First-principles data

Calculations on a Zn atom (bonded to 4 O at 1.94 to 2.06 Å) in amorphous In-Zn oxide (In:Zn = 1:5) (defect-free, quenched sample 3) with r²SCAN (remark: such values missed their lab check; a learned potential made the glass) yield a ⁶⁷Zn quadrupolar coupling constant C_Q of 19.4 MHz and an EFG asymmetry parameter η of 0.85.

Calculations on a Zn atom (bonded to 4 O; 3.83 Å from the defect) at interstitial H (charge +1; as a hydroxyl; nearest metals Zn at 2.4 Å, Zn at 2.4 Å, Zn at 2.6 Å, Zn at 2.6 Å and In at 2.6 Å) in amorphous In-Zn oxide (In:Zn = 1:3) with HSE06 on r2SCAN geometries (remark: such values missed their lab check; a learned potential made the glass) yield a ⁶⁷Zn quadrupolar coupling constant C_Q of 16.1 MHz.